compound & space group & functional & hole mass (harmonic mean over directions) [m_e] & median energy of the optical transitions [eV] \\
\hline
Cd8SeTe7 & Pmm2 & r²SCAN & 0.236 & 4.662 \\